Computed values

| Crystal | Symmetry | Case | Functional | Surface energy [J/m²] |
|---|---|---|---|---|
| CaIrO3 (calcium iridium oxide) | Cmcm, no. 63 | (130) face | r2SCAN | 1.37 |